{"compound": "CaHfxSn1−xO3 (x = 0.75)/Sr0.5Ca0.5Zr0.75Ti0.25O3 heterojunction on NdScO3(001)", "method": "a dielectric-dependent hybrid with spin–orbit coupling", "remark": "this method failed a lab check: barrier for electrons", "band offset CBM(Sr0.5Ca0.5Zr0.75Ti0.25O3) − CBM(CaHf0.75Sn0.25O3) [eV]": -1.483}